Computed values

Formula; Space group; Theory; Bulk elastic modulus [GPa]
tetragonal TlNi₂S₂; I4/mmm; r2SCAN; 52
GdCu3Fe4O12; Im-3; r²SCAN+U; 209